Calculated properties

When gaseous BBr2(SMe2) (name: dibromo(dimethyl sulfide)boron) is calculated with ωB97M-V//ωB97X-D3(BJ) (remark: not checked against measurements; a ground state's spin is unsure), the adiabatic electron affinity (anion is a weakly bound complex of fragments) is 0.88 eV. We ran ωB97M-V//ωB97X-D3(BJ) on gaseous CHF2CF2CH2F (name: 1,1,2,2,3-pentafluoropropane) (remark: not checked against measurements; the ion is at best metastable) and found that its adiabatic electron affinity (anion is a weakly bound complex of fragments) is -0.02 eV. When gaseous SCl (name: sulfur monochloride) is calculated with PBE0-D3(BJ)//ωB97X-D3(BJ) (remark: this method's mean absolute error is over its lab check's limit), the adiabatic electron affinity is 2.36 eV. When gaseous Mo(CO)3(NMe3) (name: tricarbonyl(trimethylamine)molybdenum) is calculated with ωB97M-V//ωB97X-D3(BJ) (remark: not checked against measurements), the adiabatic electron affinity is 0.52 eV. We ran PBE0-D3(BJ)//ωB97X-D3(BJ) on gaseous Ti(C5Me5)(OMe) (name: methoxo(pentamethylcyclopentadienyl)titanium) (remark: not checked against measurements; a ground state's spin is unsure; more diffuse functions might bind the anion more) and found that its adiabatic electron affinity is 0.07 eV and its vertical detachment energy of the anion is 0.05 eV. We ran ωB97M-V//ωB97X-D3(BJ) on gaseous TiOI (name: iodooxotitanium) (remark: not checked against measurements) and found that its adiabatic electron affinity is 1.53 eV. When gaseous Al(CH2Ph)Cl2 (name: (benzyl)dichloroaluminium) is calculated with B2GP-PLYP-D3(BJ)//ωB97X-D3(BJ) (remark: not checked against measurements), the adiabatic electron affinity is 1.03 eV and the vertical detachment energy of the anion is 2.17 eV. We ran r²SCAN-D4//ωB97X-D3(BJ) on gaseous Mo(CO)6 (name: hexacarbonylmolybdenum) (remark: not checked against measurements) and found that its adiabatic electron affinity is 0.82 eV and its vertical detachment energy of the anion is 1.65 eV.